crystal	case	theory	remark	result
near-interface N dangling bond back-bonded to two Si for Si3N4 on polar Al0.25Ga0.75N faces	3.3 Å into the amorphous Si3N4 from interface 1, the metal face, (0001), of Al0.25Ga0.75N against Si3N4, Fermi level at the VBM of Al0.25Ga0.75N, against H2 molecules	HSE06	one site in one model; not checked against measurements	defect formation energy from the H-passivated site, charge state +1 2.24 eV; defect formation energy from the H-passivated site, charge state 0 2.53 eV
near-interface N dangling bond back-bonded to two Si for Si3N4 on polar GaN faces	3.3 Å into the amorphous Si3N4 from interface 1, the Ga face, (0001), of GaN against Si3N4, Fermi level at the VBM of GaN, against H2 molecules	HISS	one site in one model; the defect moves or rebonds away from this site; not checked against measurements	defect formation energy from the H-passivated site, charge state -1 3.64 eV
Si DB with three O nearest neighbours near the Si(001)/SiO2 interface (model #2)	d = 2.6 Å into a-SiO2 from interface 1, EF − EV(Si) = 0, H2-molecule chemical potential	HSE06	one site in one model; its depth differs with its charge; not checked against measurements	defect formation energy from the H-passivated site, charge state +1 1.97 eV
an O dangling bond (backed by one Si) near the interface of amorphous SiO2 on monolayer MoS2	0.5 Å into the amorphous SiO2 from interface 1, Fermi level at the VBM of monolayer MoS2, against H2 molecules	r²SCAN+rVV10	one site in one model; includes a wider rearrangement of the stack; not converged with the cell's size; not checked against measurements	defect formation energy from the H-passivated site, charge state +1 1.90 eV; defect formation energy from the H-passivated site, charge state 0 2.69 eV